When a vacancy–Ge defect pair (Vac_Ga–Ge_Ga) in wurtzite GaN (charge 0, spin 1, about C1 symmetry, nucleus: Ga with 4 N at 1.92 to 1.95 Å, 1.92 Å from the atom with the most spin, the higher in isotropic coupling's size of 2 such) is calculated with DFT-HSE06, the ⁶⁹Ga quadrupole coupling constant is 10.8 MHz, the EFG asymmetry (V_xx − V_yy)/V_zz is 0.59, the local spin population from Voronoi analysis is -0.004 electrons, the integrated s spin density inside the atomic PAW sphere is -0.006 electrons, the p-projected spin magnetization within the atom's PAW sphere is -0.010 electrons and the d-orbital spin population in the atom's PAW sphere is 0.010 electrons.